First-principles data

We ran r²SCAN+rVV10 on brookite TiO2 with 2 Si for Ti in 8 formula units (one quasi-random cell, stress-free, space group Pc) (remark: not checked against measurements; the brookite cell's phonons weren't tested) and found that its mean bond length of Si is 1.794 Å, its effective coordination number of Si is 6, its mean bond length of Ti is 1.936 Å and its effective coordination number of Ti is 5.7. When the 180° domain wall on the (11-20) plane in wurtzite SiC (the armchair inversion boundary, at -4% biaxial strain across the polar axis) is calculated with r²SCAN+rVV10, the mean bond length of Si (inside a domain) is 1.840 Å, the mean bond length of Si (at the wall) is 1.827 Å and the mean bond length of Si (at the moving wall's transition state) is 1.821 Å.